Calculated properties

At the DFT-HSE06 level, NiAs-type titanium monosulfide (remark: without LO-TO splitting) shows a top optical phonon of 355 cm-1. According to r²SCAN+rVV10, TlSrFCl2 [P21/m] (remark: without LO-TO splitting) has a top optical phonon of 337 cm-1.